DFT results

| Formula | Space group | System | Method | Electron conductivity effective mass at 300 K and a carrier concentration of 10¹⁹ cm⁻³ [m_0] | Complexity factor at 300 K under 10¹⁹ cm⁻³ electron doping | Peak thermoelectric power factor (PF) for electrons along the most favorable axis at 300 K with a constant relaxation time of 10 fs [μW/(cm K²)] | Hole inertial (conductivity) effective mass at 300 K for p = 10¹⁹ cm⁻³ [m_0] | Fermi surface complexity factor at a hole concentration of 10¹⁹ cm⁻³ and 300 K | Peak thermoelectric power factor (PF) for holes along the most favourable axis at 300 K with a constant relaxation time of 10 fs [μW/(cm K²)] |
|---|---|---|---|---|---|---|---|---|---|
| ordered AuBr0.5Cl0.5 | I4_1md | temperature: 300, doping: 19 | r2SCAN | 0.21 | 0.9 | 1.9 | 0.63 | 1.9 | 13.2 |
| SrSiH6 | R-3m | temperature: 300, doping: 19 | r2SCAN | 0.35 | 1.1 | 3.2 | 1.44 | 9.9 | 75.5 |
| CaGaTeBr3 | P3m1 | temperature: 300, doping: 19 | r2SCAN | 0.36 | 6.5 | 32.4 | 0.48 | 1.4 | 5.4 |